First-principles data

Calculations on ordered TiGe0.5Si0.5 [P4/mmm] (at 8 GPa) with DFT (PBEsol) yield an average DOS within approximately ±0.2 eV of the Fermi level of 0.580 states/eV per atom. Calculations on a two-dimensional crystal of VSnS2Se2 (+0.75% in-plane uniaxial strain perpendicular to the shortest lattice vector) with DFT (PBE) yield an average DOS within approximately ±0.2 eV of the Fermi level of 0.506 states/eV per atom, a near-EF spin polarization of 60.52 %, a largest local spin magnetic moment μ_spin of 0.916 μ_B, a strain-induced change in total energy of 0.333 meV per atom and a uniaxial stress (tension positive) of 0.471 N/m. With DFT (PBEsol), we obtain for BC8 germanium an average DOS within approximately ±0.2 eV of the Fermi level of 0.199 states/eV per atom and a ΔE vs. the cubic diamond phase of 109.2 meV per atom. With SCAN, we obtain for CuAuO2 [R-3m] an average DOS within approximately ±0.2 eV of the Fermi level of 0.433 states/eV per atom and a Fermi-surface average of vF of 3.579 10⁵ m/s. With DFT (PBE), we obtain for Ti3VSi4 [Pmmm] an average DOS within approximately ±0.2 eV of the Fermi level of 0.643 states/eV per atom. Calculations on Li2AuGa [F-43m] with WC yield an average DOS within approximately ±0.2 eV of the Fermi level of 0.292 states/eV per atom and a Fermi-surface average of vF of 10.43 10⁵ m/s. Calculations on ordered Si0.5Sn0.5 [P3m1] with DFT (PBE) yield an average DOS within approximately ±0.2 eV of the Fermi level of 0.169 states/eV per atom. Calculations on BiCoS3 [P4mm] (uniaxial strain ∥ [001]: +1%) with r2SCAN meta-GGA yield an average DOS within approximately ±0.2 eV of the Fermi level of 0.747 states/eV per atom. Calculations on MgHg3SeTe3 [P4/mmm] with PBEsol+D3 (remark: doubtful) yield an average DOS within approximately ±0.2 eV of the Fermi level of 0.449 states/eV per atom. With rev-vdW-DF2, we obtain for NbSTe [R3m] an average DOS within approximately ±0.2 eV of the Fermi level of 1.115 states/eV per atom and a Fermi-surface average of vF of 1.864 10⁵ m/s. With DFT (PBE), we obtain for cubic Laves phase LaAl2 [Fd-3m] an average DOS within approximately ±0.2 eV of the Fermi level of 0.649 states/eV per atom. Calculations on Co2GaAl [P4/mmm] with DFT (PBEsol) yield an average DOS within approximately ±0.2 eV of the Fermi level of 0.520 states/eV per atom and a Fermi-surface average of vF of 2.596 10⁵ m/s. With PBE+D3, we obtain for monteponite (cadmium(II) oxide) (remark: doubtful) an average DOS within approximately ±0.2 eV of the Fermi level of 0.044 states/eV per atom. Calculations on Ag2PbSnS4 [C2/m] (uniaxial strain ∥ [100]: +1.6%) with DFT-LDA yield an average DOS within approximately ±0.2 eV of the Fermi level of 0.223 states/eV per atom. Calculations on NbTiSiGe [Pmmm] with DFT (PBEsol) yield an average DOS within approximately ±0.2 eV of the Fermi level of 0.609 states/eV per atom and a Fermi-surface average of vF of 4.607 10⁵ m/s. With r2SCAN meta-GGA, we obtain for ZrVSi2 [Pmn2_1] (strained +5.4% in shear between [001] and [010]) an average DOS within approximately ±0.2 eV of the Fermi level of 0.576 states/eV per atom. With optB88-vdW, we obtain for AuAlTe2 [P3m1] (biaxially strained by -1.2% in the (0001) plane) an average DOS within approximately ±0.2 eV of the Fermi level of 0.264 states/eV per atom, a Fermi-surface average of vF of 2.676 10⁵ m/s, a strain-induced change in total energy of 1.855 meV per atom and a mean in-plane normal stress in the tension-positive convention of -0.593 GPa. With DFT-LDA, we obtain for cobalt aluminide (CoAl) [P2_13] (uniaxial strain ∥ [001]: +1%) an average DOS within approximately ±0.2 eV of the Fermi level of 0.752 states/eV per atom, a strain-induced change in total energy of 0.971 meV per atom and a uniaxial stress σ (positive in tension) of 2.644 GPa. With DFT-LDA, we obtain for Hf2SnSe4Te2 [P3m1] an average DOS within approximately ±0.2 eV of the Fermi level of 0.137 states/eV per atom. With TPSS, we obtain for PtAl [R-3m] an average DOS within approximately ±0.2 eV of the Fermi level of 0.269 states/eV per atom, a Fermi-surface average of vF of 9.760 10⁵ m/s and a total-energy difference E − E_P213 of 251.4 meV per atom. Calculations on L12 Ni3Pt with DFT (PBE) yield an average DOS within approximately ±0.2 eV of the Fermi level of 1.558 states/eV per atom, a near-EF spin polarization of -73.74 % and a largest local spin magnetic moment μ_spin of 0.734 μ_B. Calculations on SnTiC2 [R-3m] (biaxially strained by -2.4% in the (0001) plane) with DFT (PBE) yield an average DOS within approximately ±0.2 eV of the Fermi level of 0.250 states/eV per atom, a Fermi-surface average of vF of 5.314 10⁵ m/s, a strain-induced change in total energy of 19.54 meV per atom and a mean in-plane normal stress in the tension-positive convention of -10.98 GPa. With AM05, we obtain for Pt2NiPdGe2Si2 [Pm] an average DOS within approximately ±0.2 eV of the Fermi level of 0.291 states/eV per atom. Calculations on V6GaSn [Pm-3] (opposite spins on successive (111) layers) with DFT (PBE) yield an average DOS within approximately ±0.2 eV of the Fermi level of 1.657 states/eV per atom and a largest local spin magnetic moment μ_spin of 0.000 μ_B. With DFT-LDA, we obtain for inverse Heusler Mn2CoGe [F-43m] (remark: doubtful) an average DOS within approximately ±0.2 eV of the Fermi level of 0.870 states/eV per atom, a Fermi-surface average of vF of 1.223 10⁵ m/s, a near-EF spin polarization of 90.04 % and a largest local spin magnetic moment μ_spin of 2.602 μ_B. Calculations on ZrTiN2 [P-6m2] (started as P3m1) with DFT (PBEsol) yield an average DOS within approximately ±0.2 eV of the Fermi level of 0.279 states/eV per atom and a total-energy difference E − E_P-6m2 of 0.00 meV per atom. Calculations on LuNbMo4 [F-43m] with DFT (PBEsol) yield an average DOS within approximately ±0.2 eV of the Fermi level of 0.516 states/eV per atom. Calculations on BiRuO3 [R3m] with DFT (PBEsol) yield an average DOS within approximately ±0.2 eV of the Fermi level of 0.580 states/eV per atom, a near-EF spin polarization of 0.74 % and a largest local spin magnetic moment μ_spin of 0.295 μ_B. Calculations on AlCu [Cmmm] with DFT (PBE) yield an average DOS within approximately ±0.2 eV of the Fermi level of 0.273 states/eV per atom and a Fermi-surface average of vF of 8.801 10⁵ m/s. With r2SCAN+rVV10, we obtain for NbWAsP3 [Cm] (at 8 GPa) an average DOS within approximately ±0.2 eV of the Fermi level of 0.359 states/eV per atom. With DFT (PBE), we obtain for HfZrN2 [P4/mmm] (-1.5% uniaxial strain along [110], other dimensions held) an average DOS within approximately ±0.2 eV of the Fermi level of 0.315 states/eV per atom, a Fermi-surface average of vF of 9.886 10⁵ m/s, a strain-induced change in total energy of 5.146 meV per atom and a uniaxial stress σ (positive in tension) of -9.040 GPa. With revTPSS, we obtain for hcp tantalum metal an average DOS within approximately ±0.2 eV of the Fermi level of 1.239 states/eV per atom.